r2SCAN gives AlZnYGe<sub>2</sub>(10-13) [P3m1, trigonal] a surface energy of 1.01 J/m2.